With PBEsol, we obtain for a H_i^{×} center in Ni2PO5 in No. 70 (supercell size: 32 atoms) a mean density of states in a window of roughly ±0.4 eV centred on E_F of 0.222 states/eV per atom, a spin polarization near the Fermi level of 4.50 %, a total magnetic moment per cell of 0.446 μB and a highest spin magnetic moment among all atomic sites of 1.352 μB.